Computed values

We ran PBEsol (partly with r2SCAN force constants) + T-matrix and Boltzmann transport on a Ta dopant on an Al site in cubic aluminium phosphide (q = +2, defect density 1×10²⁰ cm⁻³, without phonon-carrier scattering) (remark: the same calculation in r2SCAN missed its lab check on dopants that give free carriers; the defect's scattering is probably a little low; from a small supercell, whose images affect the defect strongly) and found that its κ_lat at 300 K with boundary scattering (L = 20 nm) is 8.07 W m⁻¹ K⁻¹, its κ_lat at 300 K with boundary scattering (L = 100 nm) is 13.6 W m⁻¹ K⁻¹ and its κ_lat at 300 K with boundary scattering (L = 1000 nm) is 18.9 W m⁻¹ K⁻¹.
We ran DD-PBE0 on HSE06 geometries on a Cu dopant on a Ge site in rutile germanium oxide (charge 0, spin 3/2, about Cs symmetry, nucleus: O with 2 Ge at 1.82 to 1.87 Å and 1 Cu at 1.94 Å, 1.94 Å from the atom with the most spin) and found that its a_iso(¹⁷O) is -20.5 MHz, its anisotropic part b of the ¹⁷O hyperfine interaction (A∥ = a_iso + 2b) is -7.59 MHz, its C_Q(¹⁷O) is 8.35 MHz and its Voronoi atomic spin population ρ is 0.129 electrons.
We ran r²SCAN on an O atom (of a hydroxyl; neighbours In at 2.14 Å (which has 5 O), Zn at 2.21 Å (4 O), In at 2.27 Å (6 O); H at 0.984 Å; 0.98 Å from the defect) at interstitial H (charge -1; as a hydroxyl; nearest metals In at 2.4 Å, Ga at 2.5 Å, In at 2.5 Å, In at 2.6 Å and Zn at 2.7 Å) in amorphous In-Ga-Zn oxide (In:Ga:Zn = 4:1:1) (remark: such values missed their lab check; a learned potential made the glass; it may ionize in a larger cell; metals trap two of the electrons, and in HSE06 such forms are almost never as stable as charge +1; includes a lasting rearrangement of the glass) and found that its ¹⁷O C_Q is -5.31 MHz and its electric-field-gradient (EFG) asymmetry η is 0.66.
We ran transition-state theory with Eckart tunneling on PBE0-D3(BJ)//ωB97X-D3(BJ) on the reaction Co(CH2CHCH2)(CO)3(g) + Si2Cl6(g) → Co(SiCl3)(CO)3(g) + SiCl3CH2CHCH2(g) (remark: not checked against measurements; part of the path wasn't followed, so the barrier may be higher) and found that its log10 of the high-pressure-limit rate constant (cm³ molecule⁻¹ s⁻¹) at 100 °C is -39.9, its log10 of the high-pressure-limit rate constant (cm³ molecule⁻¹ s⁻¹) at 200 °C is -34.9, its log10 of the high-pressure-limit rate constant (cm³ molecule⁻¹ s⁻¹) at 300 °C is -31.6 and its log10 of the high-pressure-limit rate constant (cm³ molecule⁻¹ s⁻¹) at 400 °C is -29.2.
We ran LC-ωPBE-D3(BJ)/SMD//B3LYP-D4 with no outer waters on the aqueous conversion of [Mg(C2H4NO2)(OH)(H2O)3] (octahedral, singlet, ligand bound by 1 amine N and 1 carboxyl O) to [Mg(C2H4NO2)(OH)(H2O)4] (octahedral, singlet, ligand bound by 1 carboxyl O) (balanced by liquid water; ligand, in any protonation state: glycinate) (remark: not checked against measurements) and found that its ΔG⦵ at 25 °C is 23.2 kJ/mol.
We ran r2SCAN ΔSCF on r2SCAN+rVV10 geometries on an Al atom (bonded to 2 C and Cl, and to F of the surface) of intact adsorbed AlMe2Cl on monoclinic HfO2(-111) fluorinated to 18.3 F atoms/nm² (at a coverage of 0.76/nm²) (remark: not checked against measurements; the surface is metastable, as it has a lower form; a bond of the surface opens) and found that its Al 2p3/2 XPS chemical shift vs. gas-phase Al(CH3)2Cl (its Al bonded to 2 C and Cl) is -0.75 eV, its ground-state (initial-state) contribution to the Al 2p3/2 CLS relative to Al bonded to 2 C and Cl in gas-phase AlMe2Cl is 0.27 eV and its relaxation part of the Al 2p3/2 core-level binding-energy shift relative to Al with 2 C and Cl neighbors in isolated gas-phase (CH3)2AlCl is -1.02 eV.
We ran HSE06 on r2SCAN geometries on an O atom (bonded to 2 In and 1 Ga; 3.15 Å from the defect) at an O vacancy holding two H (charge +2; as one H on metal and a hydroxyl; the missing O was bonded to 1 In and 2 Ga; nearest metals Ga at 1.8 Å, Ga at 2.0 Å, In at 2.6 Å, In at 3.3 Å and In at 3.3 Å) in amorphous In-Ga oxide (In:Ga = 2:1) (remark: such values missed their lab check; a learned potential made the glass; includes a lasting rearrangement of the glass) and found that its ¹⁷O C_Q is 5.44 MHz.
We ran r2SCAN+rVV10 on the band of the skeletal bend at N bonded to two C and Si (the higher in wavenumber of 2 such; one mode per cell) at the reacting site before the step O-H* + O-SiH2(NEt2)* → (O)2SiH2* + HNEt2 (earlier: SiH2(NEt2)2 binds at O-H and loses NEt2 as HNEt2) on a-InGaZnO4 with 6.9 surface OH sites per nm² (in-plane cell area of 1.2 nm²) (remark: such values missed their lab check in r2SCAN+rVV10; one small patch, and a learned potential made the glass) and found that its ω_harm is 496 cm⁻¹ and its ω_harm (D in place of H) is 445 cm⁻¹.
We ran r²SCAN on a Ga atom (bonded to 4 O at 1.85 to 1.89 Å) in amorphous InGaO_x (In/Ga = 1/5) (defect-free, melt-quenched sample 6) (remark: such values missed their lab check; a learned potential made the glass) and found that its NQCC C_Q for Ga-71 is 23.9 MHz and its electric-field-gradient (EFG) asymmetry η is 0.77.
We ran r²SCAN on interstitial H in amorphous In2O3 (in cells of 150 atoms) (150-atom sample no. 6, Fermi level at the conduction band minimum, against ½H2) (remark: a learned potential made the glass; not checked against measurements; the trap may ionise in a larger cell) and found that its lowest formation energy over all sites for a hydroxyl next to two trapped electrons at charge -1 is 0.28 eV.
We ran LDA on r2SCAN+rVV10 geometries on a shorted capacitor of wurtzite Al0.67Sc0.33N (0001) between Mo(110) electrodes (8 cation planes thick, ordered alloy with zigzag chains of the rarer cation, bcc Mo strained to fit the film, abrupt single-domain model, with 1/3 H added for each outermost cation at its top interface, polarized toward the top interface) (remark: the same calculation in HSE06 missed its lab check) and found that its electron injection barrier at the electrode from which the polarization points away is 0.82 eV, its electron Schottky barrier height with polarization pointing toward the interface is 1.09 eV, its Φ_p (P pointing away from the interface) is 2.00 eV and its Φ_p (P pointing toward the interface) is 1.73 eV.
When atomic I adsorbed on Ni/Si-terminated NiSi(111) precovered with 1.9 (EtCp) per nm² (in-plane cell area 1.54 nm²) is calculated with rev-vdW-DF2, the q_Bader(ads) is -0.48 e, the work-function difference between the surface with and without the adsorbate is 0.19 eV and the maximum harmonic vibrational wavenumber of the adsorbate is 121 cm⁻¹.
When the aqueous cleavage of the Si-N bond of SiF3-N(SiH3)2 (a cluster model of silicon nitride) by NH2O⁻ (3 further explicit waters, etchant at 1 mol/L, associative path) is calculated with PBE0-D3(BJ)/SMD//B3LYP-D4 (remark: this method missed its lab check; the change with temperature is unreliable; ωB97M-V's Si-N barriers are far below those from measured etch rates), the log10 of the Eyring rate constant per bond (s⁻¹) at 80 °C and 1 M etchant is 5.4.
When the gas-phase ion-pair formation e⁻ + CrCp(OH) → CrCp⁺ + OH⁻ + e⁻ is calculated with CCSD(T)//ωB97X-D3(BJ) (remark: not checked against measurements), the 0 K thermochemical threshold energy is 9.15 eV.
We ran r²SCAN on Ge on Si's site near the interface of SiO2 on Si0.75Ge0.25(110) strained to Si (site in the amorphous SiO2 film, 2.0 Å off interface 1, CN = 4 (O)) (remark: one site in one model; shallow levels aren't counted) and found that its thermodynamically stable charge state for all Fermi levels in the Si0.75Ge0.25 gap is 0.00 e.
We ran r2SCAN ΔSCF on r2SCAN+rVV10 geometries on a C atom (in C2H8NSi; bonded to 3 H and N; one of 2 alike) of reacted SiH3(NMe2) (split into C2H8NSi (on O) and H (on Si)) on dried amorphous SiO2, with strained, exposed Si and 1.4 free OH per nm² (coverage 0.69 per nm²) (remark: not checked against measurements; one small patch, and a learned potential made the glass; the surface is metastable, as it has a lower form; other products may be lower) and found that its core-level C 1s binding-energy shift (relative to C bonded to 3 H and N in gaseous SiH3(NMe2)) is -0.20 eV, its initial-state part of the C 1s shift (relative to C bonded to 3 H and N in gaseous SiH3(NMe2)) is 0.56 eV and its final-state (screening) part of the C 1s shift (relative to C bonded to 3 H and N in gaseous SiH3(NMe2)) is -0.76 eV.
When heavily germanium-doped AlN (P63mc, 6.25% of the aluminum replaced, 3.0×10²¹ dopant atoms/cm³) (periodically repeated neutral dopants, lattice constants fixed at the undoped r2SCAN values, no SOC) is calculated with TASK on r2SCAN geometries (remark: not checked against measurements; its carriers are neither clearly free nor bound; the conduction band edge is ill-defined), the shift upon doping of the lowest component of the split minority-spin CBM is -1.366 eV, the minority-spin spectral weight of the lowest CBM sublevel is 35 %, the change in energy with doping of the next-to-lowest level split from the bottom of the conduction band, for minority spin is 0.302 eV and the spectral weight of the 2nd-lowest sublevel of the split CB edge for minority spin is 58 %.
We ran r²SCAN on ZrO2:Ga (Pca2₁, 6.25% cation-site substitution, 1.56% of O sites vacant for charge balance) (0% biaxially strained (001) film, disorder represented by a single Zr30Ga2O63 SQS, concerted polarization flip via Pbcm as the oxygens pass between cations from one side of their plane to the other) (remark: the same calculation in r2SCAN+rVV10 missed its lab check; real films switch at far lower fields) and found that its intrinsic E_c from the steepest slope of the path (forward) is 15.9 MV/cm and its intrinsic coercive field from the maximum slope of the switching path, backward is 13.4 MV/cm.
When the reaction O(surface) + H2S(g) → S(surface) + H2O(g) on 9.3 S-for-O substitutions per nm² on initially bare bixbyite Y2O3(111) (surface area of 1.94 nm² per cell) is calculated with rev-vdW-DF2//r2SCAN+rVV10 (remark: not checked against measurements; a rebuilt layer, which a real surface needn't reach), the average ΔE of reaction over the coverage range from zero to the present coverage is 0.25 eV and the mean differential reaction energy over the coverage step from 6.2 per nm² to this coverage is 0.41 eV.
We ran LAK on r2SCAN geometries on an O atom (bonded to 1 In and 3 Zn; 2.86 Å from the defect) at interstitial H (charge -1; as a hydroxyl; nearest metals Zn at 2.3 Å, Zn at 2.4 Å, Zn at 2.5 Å, In at 2.5 Å and Zn at 2.8 Å) in amorphous InGaZnO_x (In/Ga/Zn molar ratio 5/1/6) (remark: such values missed their lab check; a learned potential made the glass; it may ionize in a larger cell; metals trap two of the electrons, and in HSE06 such forms are almost never as stable as charge +1) and found that its ¹⁷O C_Q is 2.27 MHz.
We ran transition-state theory on PBEsol with r2SCAN+rVV10's prefactor on a Pt monomer at a close-packed step on Ag(100) (remark: the same calculation in r2SCAN+rVV10 missed its lab check on barriers; the adatom is metastable, as it's lower once it enters or rearranges the surface; the prefactor is assumed, and may be tenfold off) and found that its single-path rate of adatom descent at the step via atomic exchange at 25 °C is 200000 s⁻¹, its single-path rate of adatom descent at the step via atomic exchange at 100 °C is 5.4e+06 s⁻¹, its single-path rate of adatom descent at the step via atomic exchange at 250 °C is 2.2e+08 s⁻¹ and its single-path rate of adatom descent at the step via atomic exchange at 400 °C is 1.8e+09 s⁻¹.
When a Hf atom (bonded to 5 O at 2.03 to 2.22 Å and 1 N at 2.34 Å; bonded to the added N; 0.4 Å into the amorphous HfO2 from the interface) at an O vacancy with added N (charge +1; 0.2 Å into the amorphous HfO2 from the interface) in a stack of amorphous InGaZn4O7 capped with amorphous HfO2 is calculated with r2SCAN ΔSCF on HSE06 geometries (remark: atoms' shifts narrowly missed their lab check; one small model of the interface; the frozen core made Hf's shifts 21% too large in test molecules), the Hf 4f XPS peak shift toward higher binding energy from the average position inside the amorphous HfO2 before the defect is introduced is 0.14 eV.
When Tc on Si's site in β-Si3N4 (P63/m) (net spin 0 μB at charge -3 and 1 μB at charge -4, in a metastable form at charge -4) is calculated with r²SCAN (remark: one charge is never the lowest (negative U); an unsure charge correction; one charge would lose its carrier to a band; such values missed their lab check), the emission linewidth at 0 K for hole capture by the -4 charge state is 0.51 eV.
We ran r2SCAN+rVV10 on one zirconium atom adsorbed on a 1T-phase ZrS2 monolayer (remark: this method missed its lab check on metal adatoms; may depend on the cell and k-mesh) and found that its E_ad, free-atom reference (negative for exothermic adsorption) is -5.446 eV.
When Sc migration by the vacancy mechanism in HfN (Fm-3m) (on Hf's site, paired with a vacancy of Hf, rich limits set by the pure elements or spontaneous vacancies, ignoring other compounds) is calculated with PBEsol on r2SCAN geometries (remark: the same calculation in r2SCAN missed its lab check; diffusion in real samples may be far faster), the diffusion activation energy at the equilibrium vacancy concentration under Hf-rich conditions is 6.72 eV and the diffusion activation energy at the equilibrium vacancy concentration under N-rich conditions is 4.82 eV.
We ran ωB97X-D3(BJ) on the complex of Nb(C2H5)(CH3O)4 with Zn(C2H5)(CH3O) formed when Nb(CH3O)5 and Zn(C2H5)2 exchange ligands in the gas phase (S = 0) and found that its r(Zn–O) for the bond made in the reaction is 2.06 Å and its MBO(Zn–O) for the bond formed during the reaction is 0.32.
We ran rev-vdW-DF2 on SiH2I on Si-terminated IrSi(011) (cell axes b < a < c) pre-covered with 8.3 I/nm² (in-plane cell area 1.57 nm²) (remark: the layer rearranges into a higher form than its reference, and a lower one may exist; an adsorbed state may be short-lived) and found that its closest Si(ads)–Ir(surf) contact is 2.33 Å, its closest H(ads)–Ir(surf) contact is 1.74 Å, its closest I(ads)–Si(surf) contact is 2.70 Å, its largest Si-H bond length inside the adsorbate is 1.70 Å and its silicon–iodine bond length in the adsorbate is 2.60 Å.
When a C atom (in C6O5W; bonded to W, and to N of the surface) of reacted W(CO)6 (split into C6O5W (on Ga and N) and O (on Ga)) on bare, unpassivated (10-10) GaN (at a coverage of 1.01/nm²) is calculated with r2SCAN ΔSCF on r2SCAN+rVV10 geometries (remark: its lab check passed, but had no case like this; other products may be lower; less sure, as electrons probably drifted into a level that the hole pulls down), the C 1s binding energy (referenced to the vacuum level of the adsorbate-free surface, calibrated to one measured line) is 290.26 eV.
We ran LAK on r2SCAN geometries on an O atom (bonded to 2 Ga and 1 Zn; 3.05 Å from the defect) at an O vacancy (charge 0; the missing O was bonded to 1 Ga and 3 Zn; nearest metals Ga at 1.4 Å, Zn at 1.7 Å, Zn at 1.8 Å, Zn at 2.5 Å and Zn at 3.5 Å) in amorphous InGaZnO_x (In/Ga/Zn molar ratio 1/3/6) (remark: such values missed their lab check; a learned potential made the glass) and found that its ¹⁷O C_Q is 3.81 MHz.
When the reaction CH3OH* → CH2OH* + H* on Mo/Si-terminated tetragonal MoSi2(110) is calculated with optB88-vdW//rev-vdW-DF2 (remark: not checked against measurements), the energy of reaction with all species adsorbed separately is 0.46 eV.
When a Ga atom (bonded to 5 O; 3.82 Å from the defect) at interstitial H (charge -1; as H on metal; nearest metals In at 1.8 Å, Ga at 1.9 Å, Ga at 2.6 Å, In at 2.7 Å and Ga at 3.2 Å) in amorphous In-Ga oxide (In:Ga = 1:2) is calculated with HSE06 on r2SCAN geometries (remark: such values missed their lab check; a learned potential made the glass; usually not the lowest form at this charge), the NQCC C_Q for Ga-71 is 25.3 MHz.
We ran HSE on a Si vacancy near the interface of ZrO2/SiO2 on (001)-oriented Si (on the Si side, 1.7 Å from interface 1 (SiO2 on the top (001) face of Si), site with 4 Si nearest neighbors) (remark: one site in one model; one charge is only metastable; a nearby site is lower; a lower state of another sort isn't counted; the defect moves or rebonds away from this site; includes a wider rearrangement of the stack; this method missed its lab check) and found that its +2/+1 trap level above the silicon valence band edge is -0.03 eV, its E_CBM(Si) − ε(+2/+1) is 1.15 eV, its trap energy E_T − E_V for the +2/+1 transition, with respect to the a-SiO2 valence band is 3.94 eV, its CTL (+2/+1) depth below the a-SiO2 CBM is 3.53 eV, its trap energy E_T − E_V for the +2/+1 transition, with respect to the a-ZrO2 valence band is 3.07 eV and its CTL (+2/+1) depth below the a-ZrO2 CBM is 1.99 eV.